## Ba<sub>8</sub>Zr<sub>3</sub>O<sub>14</sub> (space group P2/c), temperature: 300
r2SCAN results
four-phonon contribution to the total scattering rate of heat-carrying phonons at room temperature (BTE, r2SCAN): 15 %
r2SCAN BTE mean free path Λ<sub>50</sub> at 50% thermal conductivity accumulation at room temperature: 4.1 nm

## PbFCl-type BaIF, temperature: 300
r2SCAN results
four-phonon contribution to the total scattering rate of heat-carrying phonons at room temperature (BTE, r2SCAN): 16 %
r2SCAN BTE mean free path Λ<sub>50</sub> at 50% thermal conductivity accumulation at room temperature: 7.7 nm

## Rb<sub>2</sub>GeS<sub>3</sub> (space group C2/m), temperature: 300
r2SCAN results
four-phonon contribution to the total scattering rate of heat-carrying phonons at room temperature (BTE, r2SCAN): 27 %
r2SCAN BTE mean free path Λ<sub>50</sub> at 50% thermal conductivity accumulation at room temperature: 5.9 nm

## CsCuTeO<sub>3</sub> (space group P2<sub>1</sub>/m), temperature: 300
r2SCAN results
four-phonon contribution to the total scattering rate of heat-carrying phonons at room temperature (BTE, r2SCAN): 32 %
r2SCAN BTE mean free path Λ<sub>50</sub> at 50% thermal conductivity accumulation at room temperature: 2.7 nm

## H-LaBO<sub>3</sub> (space group P2<sub>1</sub>/m), temperature: 300
r2SCAN results
four-phonon contribution to the total scattering rate of heat-carrying phonons at room temperature (BTE, r2SCAN): 19 %
r2SCAN BTE mean free path Λ<sub>50</sub> at 50% thermal conductivity accumulation at room temperature: 10.2 nm

## perovskite YGaO3 (space group Pnma), temperature: 300
r2SCAN results
four-phonon contribution to the total scattering rate of heat-carrying phonons at room temperature (BTE, r2SCAN): 5 %
r2SCAN BTE mean free path Λ<sub>50</sub> at 50% thermal conductivity accumulation at room temperature: 40.9 nm

## LaSeBr (space group Pca2<sub>1</sub>)
r2SCAN+rVV10 results
four-phonon contribution to the total scattering rate of heat-carrying phonons at room temperature (BTE, r2SCAN): 9 %
LTC in the direction of easiest heat flow at room temperature from the phonon Boltzmann equation at the r2SCAN level: 1.56 W/mK

## SrI2 (space group Pbcn), temperature: 300
r2SCAN+rVV10 results
four-phonon contribution to the total scattering rate of heat-carrying phonons at room temperature (BTE, r2SCAN): 29 %
r2SCAN BTE mean free path Λ<sub>50</sub> at 50% thermal conductivity accumulation at room temperature: 1.9 nm